DFT results

R-type BN homobilayer with Ab Bc stacking, stacking listed bottom to top, anions in uppercase by LDA (remark: not checked against measurements) → interlayer separation measured between the facing planes of atoms 3.223 Å, electrostatic potential offset between vacuum plateaus (top minus bottom) 151.3 mV, rigid-layer shear mode frequency 37.3 cm^-1, interlayer breathing frequency ωLB in the rigid-layer model 82.0 cm^-1, interlayer electrostatic potential difference (top minus bottom, averaged over each layer's atoms) 147.1 mV
gas-phase DEA reaction MgI(OH) + e⁻ → Mg(OH)⁻ + I by CCSD(T)//ωB97X-D3(BJ) (remark: not checked against measurements) → thermochemical threshold at 0 K 2.27 eV
an isolated pair of neutral Ar and Cr atoms, lowest electronic state found, relative to the separate atoms by scalar-relativistic r2SCAN (remark: not checked against measurements) → pair potential V(r) at r = 0.5 Å 878.9 eV, pair potential V(r) at r = 0.6 Å 518.5 eV, pair potential V(r) at r = 0.7 Å 308.3 eV, pair potential V(r) at r = 0.8 Å 181.8 eV, pair potential V(r) at r = 0.9 Å 114.1 eV, pair potential V(r) at r = 1 Å 76.39 eV
zincblende InAs [F4̄3m, #216], Auᵢ defect by HSE06 → closest gold–arsenic distance, charge state +1 2.60 Å
H-terminated InP(001)-(2×2), neutral Al atom on In's site, one H per dimer, 1.39 nm² cell by RPBE//r2SCAN+rVV10 (remark: r2SCAN+rVV10 missed its lab check) → segregation energy from the tenth atomic layer to the second atomic layer (negative if favourable) 0.09 eV, segregation energy from the tenth atomic layer to the fourth atomic layer (negative if favourable) -0.21 eV, segregation energy from the tenth atomic layer to the sixth atomic layer (negative if favourable) 0.00 eV, segregation energy from the tenth atomic layer to the eighth atomic layer (negative if favourable) -0.05 eV
water-induced Si–O bond scission in aqueous Si(OSiH₃)₂F-OSiH₃ (a molecular model of SiO₂), 3 additional explicit water molecules, pure water, associative mechanism by r2SCAN-D4/SMD//B3LYP-D4 (remark: this method missed its lab check) → G(reactant complex) − G(separated reactants) at 25 °C 19.5 kJ mol⁻¹, relative Gibbs energy of TS1 (Si-O formation, 25 °C, separated reactants taken as zero) 45.9 kJ mol⁻¹, ΔG of the first intermediate (adduct) vs. separated reactants at 25 °C 34.5 kJ mol⁻¹, free energy of the second transition state (2 hydrogen transfers) with respect to the isolated reactants at 25 °C 49.1 kJ mol⁻¹, Gibbs free energy of the second intermediate (adduct) relative to the separated reactants at 25 °C 50.0 kJ mol⁻¹, G_rel of the 3rd intermediate (adduct, T = 25 °C, zero at isolated reactants) 48.1 kJ mol⁻¹
o-HfO₂ [Pca2₁, #29], Hᵢ defect, total magnetic moment 1 μB for q = 0 and 0 μB for q = -1, metastable configuration at q = 0 by r2SCAN (remark: one charge is never the lowest (negative U); such values missed their lab check) → Franck–Condon relaxation energy in charge state 0 after a vertical transition from charge state -1 1.64 eV, SHR in charge state 0, from the geometry of charge state -1 61, ħω_eff, charge state q = 0, along the 0/-1 configuration coordinate 24 meV, Franck–Condon relaxation energy in charge state -1 after a vertical transition from charge state 0 2.27 eV, SHR in charge state -1, from the geometry of charge state 0 70, ħω_eff, charge state q = -1, along the 0/-1 configuration coordinate 30 meV
low quartz (SiO₂), Irᵢ defect, total magnetic moment 0 μB for q = -1 and 1 μB for q = -2, metastable configuration at q = -2 by r2SCAN (remark: one charge would lose its carrier to a band; such values missed their lab check) → Franck–Condon relaxation energy in charge state -1 after a vertical transition from charge state -2 1.62 eV
amorphous Al2O3 with 7.2 F per nm², N atom (bonded to 2 H and N, and to Al of the surface) of intact adsorbed N2H4, coverage 0.90 per nm² by r2SCAN on r2SCAN+rVV10 geometries (remark: one small patch, and a learned potential made the glass; the surface is metastable, as it has a lower form) → N Bader charge (ground state) -0.95 e, Bader charge on N in the core-hole state, including the charge of the hole -1.01 e, increase in the adsorbate's Bader electron population with the core hole (an overestimate of the charge transfer) 0.11
reaction Ru(dmpd)2* → Ru(CH3C(CH)CHC(CH2)CH3)(dmpd)* + H* on Ru(10-15), dmpd: 2,4-dimethylpentadienyl by rev-vdW-DF2 (remark: this method puts whole depositions too far uphill) → ΔEr (each adsorbed species calculated separately) -1.51 eV
monoclinic P21/c HfO₂ with 3.12% cation-site Ba doping and 1.56% of O sites vacant for charge compensation, in-plane lattice fixed to the polar phase's (111) plane at -2% biaxial strain, most stable orientation of this phase, one Hf₃₁BaO₆₃ special quasirandom structure by r2SCAN+rVV10 (remark: not checked against measurements; the monoclinic phase is strongly distorted) → pseudocubic short-axis length 5.050 Å, length of the middle pseudocubic axis 5.136 Å, longest pseudocubic axis 5.348 Å
aqueous-phase Si–H hydrolysis by H2O in the SiH(SiH₃)₂-H cluster model of Si, direct reaction in pure water with no adduct, 3 more waters included explicitly, alternative to the lowest route found by LC-ωPBE-D3(BJ)/SMD//B3LYP-D4 (remark: this method missed its lab check) → activation free energy at 25 °C (largest rise from the reactants or any earlier minimum) 127.0 kJ mol⁻¹
gas-phase dissociative ionization e⁻ + GeMe(OH) → Ge(OH)⁺ + CH3 + 2 e⁻ by B2GP-PLYP-D3(BJ)//ωB97X-D3(BJ) (remark: not checked against measurements) → thermochemical threshold at 0 K 9.55 eV
N on O's site in amorphous In-Ga-Zn oxide (In:Ga:Zn = 2:1:2), at an O site originally bonded to Zn at 2.03 Å, Zn at 2.08 Å, In at 2.11 Å, In at 2.25 Å, Fermi level at the conduction band minimum, against ½N2 and ½O2 by DD-PBE0 (remark: a learned potential made the glass; not checked against measurements, and a related check on crystals missed; one site in one model) → E_f (q = +1) 5.70 eV, E_f (q = -1) 3.57 eV
PF₃ adspecies on the Al termination of RuAl(100) by rev-vdW-DF2 (remark: this method missed its lab check; an adsorbate has partly split; some starts fell apart, so it may be short-lived) → binding energy to the surface (negative if bound) -1.81 eV, formation energy relative to HF(g), PH₃(g) and H₂(g) -3.21 eV
NH₂/NH-terminated amorphous Si₃N₄ (4.3 NH₂/nm², 4.3 NH/nm²), reaction Mo(CO)6 → MoC6O6(NH2)* (in which the surface's Si-N bond parts, with what it took from the surface in brackets) at a full inhibitor layer of CF3COOH (bound by CF3COOH + NH2* → C2O2F3* + NH3; 3.4 per nm²), supercell area of 1.16 nm² by ωB97M-V//r2SCAN+rVV10 (remark: not checked against measurements; its edge-sharing tetrahedra may be unusually reactive; one patch of a glass that a learned potential made; the slab has a lower form) → apparent barrier (transition state vs. separated reactants) 1.76 eV, barrier height measured from the adsorbed state 2.46 eV, ΔETS, inhibited minus uninhibited surface, each at its best site 0.59 eV, ΔEr for forming the adsorbed products from the non-interacting reactants -0.04 eV
aqueous conversion of [Cu(NH3)2(H2O)4]²⁺ (octahedral, doublet) to [Cu(NH3)2(H2O)3]²⁺ (square pyramidal, doublet), liquid water as the balancing species by ωB97M-V/SMD//B3LYP-D4 with no outer waters (remark: not checked against measurements) → standard Gibbs energy change (ΔG°, 25 °C) 6.0 kJ mol⁻¹
4H-SiC(0001) surface whose top silicon atoms each carry one chemisorbed OH, C atom (in C5H9N2, which has no bond to the surface; bonded to 3 H and N; one of 2 alike) of reacted 1,3-dimethylimidazol-2-ylidene (turned into C5H9N2 (with H from the slab, with no bond to the surface)), surface coverage 1.02 nm⁻² by HSE06 ΔSCF on r2SCAN+rVV10 geometries (remark: an idealized termination; other products may be lower) → C 1s XPS peak position on a binding-energy scale zeroed at the adsorbate-free surface's vacuum level and calibrated with one measured line 292.38 eV, binding energy offset of the carbon 1s photoemission peak from the substrate's own peak 4.52 eV
low-density non-crystalline InGaZnO₄ (mass density 5.24 g/cm³), O atom (bonded to 1 Ga and 2 Zn; 3.31 Å from the defect) at an O vacancy (charge +2; the missing O was bonded to 1 In and 2 Zn; nearest metals Zn at 2.2 Å, In at 2.4 Å, Zn at 3.0 Å, Ga at 3.1 Å and Ga at 3.2 Å) by HSE06 on r2SCAN geometries (remark: such values missed their lab check; a learned potential made the glass) → C_Q(¹⁷O) 5.77 MHz
4H-SiC (P63mc) with Bi on 1.56% of the Si sites (7.6×10²⁰ cm⁻³), periodic array of neutral dopants, site beside 4 C (quasi-cubic), at the undoped r2SCAN lattice, site symmetry 3m, no spin-orbit coupling by HSE06 on r2SCAN geometries (remark: not checked against measurements; another form is close in energy, and other methods may prefer it) → Bi contribution to the conduction band minimum 2.4 %, spin splitting at the bottom of the conduction band (E_minority − E_majority) 0.011 eV
the gas-phase dissociation Sn(NMe2)⁻ → Sn⁻ + NMe2 by ωB97M-V//ωB97X-D3(BJ) (remark: not checked against measurements) → energy of dissociation at 0 K 1.98 eV
Na adatom on freestanding monolayer 1T-SnS₂ by r2SCAN+rVV10 (remark: a shallow level, mostly set by the cell's size; depends on the cell's size; such values missed their lab check) → trap level Et − Ev (+/0) 1.57 eV, trap depth Ec − Et (+/0) 0.38 eV, (+1/0) charge transition level relative to the vacuum level -5.54 eV
supported Re_4 cluster on a graphene sheet, prior to any reaction with the substrate by rev-vdW-DF2 (remark: the same calculation in r2SCAN+rVV10 missed its lab check) → energy of the heaped or upright form less the flat-lying form -0.42 eV
unimolecular decomposition of the free TiCl₃(NCO) cation to Cl + TiCl₂(NCO)⁺ by ωB97M-V//ωB97X-D3(BJ) (remark: not checked against measurements) → energy of dissociation at 0 K 1.63 eV
N-Si2Ga dangling bond near the polar GaN/Si₃N₄ interfaces, 1.1 Å into the amorphous Si3N4 from interface 1, the Ga face, (0001), of GaN against Si3N4, total charge 0, reaction: N• + H2 → N-H + H by r2SCAN + transition-state theory with a kT/h prefactor (remark: one path at one site in one model; the released atom ends up bonded, not free; not checked against measurements) → order of magnitude, log10(k/s⁻¹), of the forward rate with zero-point vibrational energy correction at 125 °C 10.7, order of magnitude, log10(k/s⁻¹), of the forward rate with zero-point vibrational energy correction at 400 °C 11.8
zincblende SiGe [F4̄3m, #216], Cd_Si defect, atomically ordered alloy, net magnetization 1 μB/cell (q = -1), 0 μB/cell (q = -2) by DD-r2SCAN (remark: such barriers missed their lab check, and real ones can be far lower) → nonradiative electron capture barrier in the Marcus approximation, charge state -1 before capture 0.47 eV, Marcus activation energy for hole capture by the defect in charge state -2 0.47 eV
gas-phase electron–SiCl₃(SH) collision process yielding the SiCl₂(SH)⁺ fragment ion, a neutral Cl atom and 2 free electrons by r2SCAN-D4//ωB97X-D3(BJ) (remark: not checked against measurements) → thermochemical threshold at 0 K 11.98 eV
amorphous multicomponent oxide with In, Ga and Zn cations in a mole ratio of 5:1:6, O atom (neighbours Zn at 1.95 Å (which has 4 O), Zn at 2.03 Å (4 O), Zn at 2.10 Å (4 O), In at 2.12 Å (4 O); 2.12 Å from the defect) at an O vacancy (charge +2; the missing O was bonded to 2 In and 2 Zn; nearest metals Zn at 2.0 Å, Zn at 2.4 Å, In at 2.4 Å, In at 2.7 Å and Zn at 3.0 Å) by r2SCAN (remark: not checked against measurements; a learned potential made the glass; without the cell's charged background, about 0.2 eV higher per unit of positive charge; with the core hole its sign may differ) → initial-state chemical shift of the O 1s binding energy from its mean in the defect-free film 0.45 eV, defect-induced initial-state shift in the O 1s binding energy of the same atom 0.71 eV
gaseous ZrCp(NEt2)3 by PBE0-D3(BJ) → dipole moment 0.36 D, E(HOMO) -5.57 eV, calculated H-L gap 5.33 eV, ZPVE 1313.8 kJ mol⁻¹, standard entropy S° at 298 K 735 J/(mol K), harmonic wavenumber of the most intense infrared absorption 2999 cm^-1
CCCC_ad → 2 C2_ad on Al/Sc-terminated Al₃Sc(111) by harmonic transition-state theory on rev-vdW-DF2 (remark: this method missed its lab check on barriers; the surface itself rearranges) → log₁₀(k_−1/s⁻¹), reverse step, per site with θ = 1 for each reacting adsorbate, T = 300 °C 0.2
HF on GaN(0001) carrying F at a 3:4 ratio to the top Ga atoms, intact molecule, surface coverage 0.95 nm^-2 by r2SCAN+rVV10 (remark: partly dissociated, with a bond stretched by over 18%; the slab has an unscreened polarization field; a bond of the surface opens) → E_def(surface) 0.77 eV, ΔE_def of the adsorbate 0.82 eV, interaction energy of adsorbate and substrate frozen in their adsorbed geometries -2.90 eV, nonlocal correlation contribution to the adsorption energy (dispersion) -0.11 eV, change in zero-point energy upon adsorption 0.04 eV, maximum harmonic frequency of the adsorbate 1401 cm^-1
Al₂O₃ on Si₃N₄ (both amorphous), model's 41 Si atoms bonded to four N in the amorphous Si3N4 in a stack by PBEsol on HSE06 geometries (remark: atoms' shifts narrowly missed their lab check; one small model of the interface; the frozen core made Si's shifts 12% too large in test molecules) → average Si 2p binding-energy shift in the initial-state approximation, referenced to the mean of the silicon atoms inside the amorphous Si₃N₄ -0.04 eV, min. initial-state Si 2p CLS (vs. a-Si₃N₄ interior average) -1.13 eV, maximum initial-state Si 2p XPS chemical shift, measured from the mean peak position inside the amorphous Si₃N₄ 0.88 eV